DFT results

Q: What does PBEsol give for Al substituting for Si in Mn2Ni3Si in P63/mmc (1 in 6)?
A: The energy of substitution is 0.75 eV.

Q: What does r2SCAN give for CdInSbS in R3m?
A: The calculated HOMO-LUMO gap is 0.000 eV.

Q: What does PBEsol give for the neutral nickel vacancy (Vac_Ni) in Fe2NiV in #123 (32-atom supercell) (remark: doubtful)?
A: The electronic DOS in a window of about ±0.4 eV centered on the Fermi energy is 0.895 states/eV per atom, the spin polarisation in the vicinity of the Fermi level is -35.91 %, the total spin magnetic moment of the cell is 20.15 μ_B and the highest spin moment of any atom is 1.772 μ_B.

Task: estimate the r2SCAN result for Hg2Nb3 in #139.
Answer: electronic DOS in a window of about ±0.4 eV centered on the Fermi energy 0.599 states/eV per atom, GH 44.62 GPa, Hill Young's modulus EH 119.6 GPa, Poisson's ratio (Hill) 0.340, vL (polycrystal) 3.958 km s⁻¹ and transverse wave speed cT in a polycrystalline solid 1.948 km s⁻¹

Task: estimate the LDA (VWN) result for the (0001) facet of Ni3Ta in #194 (thickness t = 8.5 Å).
Answer: electronic DOS in a window of about ±0.2 eV centered on the Fermi energy 0.671 states/eV per atom

Q: What does r2SCAN give for Ga4La3Pd4 in #71?
A: The V/N is 21.6 Å^3/atom.

Q: What does HSE06 give for the neutral aluminum vacancy (V_Al) (site 5 of 5) in Al5Ru8Ti3 in #107 (32-atom simulation cell, with respect to the elemental phases) (remark: doubtful: it includes the strain energy of another functional's geometry)?
A: The formation enthalpy is 5.37 eV.

Task: estimate the r2SCAN result for the (11-20) facet of O12Sc6Ta in #148 (thickness t = 9.2 Å).
Answer: electron affinity χ 1.70 eV

Q: What does SCAN give for Ca8BiAs3O2 in Amm2 (remark: doubtful: it includes the strain energy of another functional's geometry)?
A: The formation energy per atom is -1.85 eV per atom.

Task: estimate the PBEsol result for L12 Fe3Ni in Pm-3m.
Answer: electronic DOS in a window of about ±0.4 eV centered on the Fermi energy 1.527 states/eV per atom, spin polarisation in the vicinity of the Fermi level 14.16 % and highest spin moment of any atom 1.830 μ_B

Q: What does MEAM (force field) give for the (100) facet of Co3Fe in #139 (thickness t = 7.0 Å)?
A: The surface energy σ is 2.26 J m-2.

Task: estimate the r2SCAN result for Mo3SiGe5 in C2.
Answer: V/N 14.8 Å^3/atom

Q: What does PET-OMAD-S (machine-learned potential) give for P4Pd2Sr in #139?
A: The formation energy per atom is -0.68 eV per atom.

Task: estimate the PBEsol result for the (100) surface of LaNiAgSi2 in P4/nmm (4.2 Å film).
Answer: surface energy σ 1.46 J m-2

Q: What does TM give for the (11-20) facet of cesium hexafluoroaurate(V) (CsAuF6) in #166 (thickness t = 12.1 Å) (remark: doubtful: it includes the strain energy of another functional's geometry)?
A: The surface energy σ is 0.11 J m-2.

Task: estimate the PBEsol result for the (110) facet of GaIn3Mg4 in #123 (thickness t = 6.8 Å).
Answer: E_vac − EF 3.98 eV